Calculations on rhombohedral Mg2Cu3Al (#166) (pair: Al Cu) with PET-MAD, in a cluster expansion on structures that the potential relaxed and DFT didn't yield an ordering energy by a learned potential's cluster expansion of 35 meV per atom. With PET-MAD, in a cluster expansion on structures that the potential relaxed and DFT didn't, we obtain for orthorhombic ZrSnO4 (#65) (pair: Sn Zr) an ordering energy by a learned potential's cluster expansion of 4 meV per atom.